Computed values

hexagonal Y3PtAl3Si2 in P-62m was studied in r2SCAN, where its K0 equals 106 GPa.

A Bi substitutional on Pt in sudovikovite (platinum diselenide) (1 in 9) was studied in r²SCAN+rVV10, where its mean density of states in a window of roughly ±0.4 eV centred on EF equals 0.184 states/eV per atom.

An As substitutional on S (3-fold site) in monoclinic LaCuS2 in P2_1/c (1 in 16) was studied in LDA (remark: doubtful: it includes the strain energy of another functional's geometry), where its substitution energy equals 2.2 eV.

Within r2SCAN, a Zn substitutional on Ti in cubic TiCu2Al in Fm-3m (1 in 8) is found to have an a of 5.972 Å, an average nearest-neighbor distance at the 8-coordinate dopant site of 2.527 Å and a lattice volume change on a per-atom basis of -0.401 %.

rhombohedral Pd3NiSe6 in R3 was studied in HSE12s (remark: doubtful), where its mean density of states in a window of roughly ±0.4 eV centred on EF equals 0.350 states/eV per atom.

The (11-20) surface of HgZn2S2Se in P3m1 (4.0 Å film) was studied in HISS+SOC (remark: doubtful: it includes the strain energy of another functional's geometry), where its surface formation energy equals 0.3 J m-2.

Within LDA, neutral interstitial O in tetragonal NiCu3 in P4/mmm (32-atom cell, Ni-rich) (remark: doubtful: it includes the strain energy of another functional's geometry) is found to have an E_f of -0.1 eV.

Within HSE06, Zn substituting for Pd in PdNi3GeSi in P3m1 (1 in 6) is found to have a mean density of states in a window of roughly ±0.4 eV centred on EF of 0.305 states/eV per atom.

Within HSE06, the (11-20) surface of Nb2VWC3 in R3m (4.6 Å film) is found to have a calculated energy band gap of 0.0 eV.

A 2D sheet of orthorhombic TaO2I in Cmcm (2 layers) was studied in r²SCAN+D3(BJ), where its electron effective mass m* equals 0.32 m_0.

Within r2SCAN, the (010) surface of ZnSn4 in Ccce (11.8 Å film) is found to have a mean distance to the closest neighbouring atom of 2.824 Å, a distance between the top and bottom atomic planes of the slab of 8.898 Å and a minimum nearest-neighbour distance of 2.806 Å.

Within r2SCAN, the (100) facet of orthorhombic SrO2 (strontium peroxide) in Cmcm (5.2 Å film) is found to have an electron affinity of 1.2 eV.